We ran MACE-MPA-0 (machine-learned potential) on an iridium dopant on an antimony site (next to 6 Se) in Sb2Se2Te (No. 160) (1 in 14) (remark: doubtful: it includes the strain energy of another functional's geometry) and found that its substitutional energy is 0.38 eV.
When Si substituting for As (site 2 of 4) in In6NPAs4 (Pm) (1 in 8) is calculated with r2SCAN, the substitutional energy is 1.74 eV.
We ran AM05 on a vanadium dopant on a germanium site in Ag2ZnGeTe4 (No. 82) (1 in 4) (remark: doubtful: it includes the strain energy of another functional's geometry) and found that its substitutional energy is 0.61 eV.
We ran HSE06 on a tin dopant on an indium site in Sc10In3Te3 (No. 189) (1 in 6) and found that its substitutional energy is -0.57 eV.
When a zinc dopant on an aluminum site (site 5 of 5) in Ni2Al9 (No. 14) (1 in 36) is calculated with PBEsol, the substitutional energy is 0.21 eV.
We ran MACE-MPA-0 (machine-learned potential) on N substituting for P in In6PAs2Sb3 (P3m1) (1 in 4) and found that its substitutional energy is 1.90 eV.
When a bismuth dopant on a tellurium site (next to 1 As and 2 Sb) in SbAsTe3 (No. 62) (1 in 24) is calculated with HSE06+D3(BJ) (remark: doubtful: it includes the strain energy of another functional's geometry), the substitutional energy is 0.66 eV.
We ran r2SCAN+D3(BJ) on an oxygen dopant on a fluorine site (site 6 of 6) in ZnAs2F12 (No. 2) (1 in 36) (remark: doubtful: it includes the strain energy of another functional's geometry) and found that its substitutional energy is 3.34 eV.
We ran r2SCAN on H substituting for O (site 1 of 3) in Mg5ZnO6 (R32) (1 in 24) and found that its substitutional energy is 6.93 eV.
When a gallium dopant on an iridium site in Ca4IrO6 (No. 167) (1 in 4) is calculated with HSE06 (remark: doubtful: it includes the strain energy of another functional's geometry), the substitutional energy is -2.03 eV.
When a tantalum dopant on a vanadium site in Zr2V3Cr (No. 166) (1 in 12) is calculated with HSE06, the substitutional energy is 0.13 eV.
When Pt substituting for Cu in Ag3Cu (P-6m2) (1 in 9) is calculated with PET-OMat-S (machine-learned potential), the substitutional energy is -0.48 eV.